(1̄11) facet of monoclinic HfO₂ hydroxylated to 2.3 terminal and 2.3 bridging OH sites per nm², band of the Hf-F stretch of F bonded to Hf and W (mixed with the symmetric Hf-O stretch of OH bonded to two Hf; the higher in wavenumber of 2 such; 2 modes per cell) at the reacting site after the step O-H* + WF6 → O-WF5* + HF, slab model with a cell area of 1.3 nm² by r²SCAN+rVV10 (remark: other bonds also changed, which the equation doesn't show; the product may have lower forms; less sure, as it couples to atoms that were held) => participation of the named motion in the band 59 %
α-cristobalite SiO2(101) with 4.9 single silanols per nm², band of the rock of CH3 bonded to N (mixed with the antisymmetric deformation of CH3 bonded to N; Si-N stretch of N bonded to two C and Si; the highest in wavenumber of 4 such; one mode per cell) at the reacting site after the step O-SiMe3* + SiH(NMe2)3 → O-SiH(NMe2)2* + SiMe3(NMe2) (earlier: SiMe3(NMe2) binds at O-H and loses NMe2 as HNMe2), 1.6 nm² cell by r²SCAN+rVV10 (remark: the product may have lower forms) => participation of the named motion in the band 47 %
InGaZnO₄ (amorphous, surface OH: 6.9 nm⁻²), band of the bend of OH bonded to Ga and In (the 2nd highest in wavenumber of 3 such; one mode per cell) at the reacting site after the step O-H* + O-SiH2(NEt2)* → (O)2SiH2* + HNEt2 (earlier: SiH2(NEt2)2 binds at O-H and loses NEt2 as HNEt2), slab model with a cell area of 1.2 nm² by r²SCAN+rVV10 (remark: one small patch, and a learned potential made the glass; the product may have lower forms) => participation of the named motion in the band 71 %
clean Ru(0001) surface, band of the bend of CH bonded to two C and Ru (the 6th highest in wavenumber of 6 such; 2 modes per cell) at the reacting site before the step C5H5* + H* → CpH (earlier: CpH dissociates at a bond to H), slab model with a cell area of 1.0 nm² by r²SCAN+rVV10 => participation of the named motion in the band 78 %
clean, 2×1-reconstructed (001) face of silicon, band of the wag of NH2 bonded to Ge (mixed with the Ge-N stretch of NH2 bonded to Ge; one mode per cell) at the reacting site after the step NH3(g) → NH2* + H* (at neighbouring atoms of two dimers in one row (bare Ge and bare Ge)), slab model with a cell area of 2.4 nm² by r²SCAN+rVV10 (remark: the product may have lower forms) => participation of the named motion in the band 53 %
bare Mo(110), band of the skeletal bend at C bonded to three C and Ru (the 3rd highest in wavenumber of 3 such; 2 modes per cell) at the reacting site after the step Ru(dmbd)(CO)3 → Ru(dmbd)(CO)2* + CO* (dmbd = 2,3-dimethylbutadiene), 1.1 nm² cell by r²SCAN+rVV10 (remark: the product may have lower forms) => participation of the named motion in the band 35 %
fluorinated hexagonal La2O3(0001), with 15.0 F per nm², band of the symmetric La-F stretch of F bonded to two La (mixed with the antisymmetric La-F stretch of F bonded to four La; antisymmetric La-F stretch of F bonded to three La; one mode per cell), slab model with a cell area of 1.2 nm² by r²SCAN+rVV10 (remark: one of several forms of this termination; less sure, as it couples to atoms that were held) => participation of the named motion in the band 28 %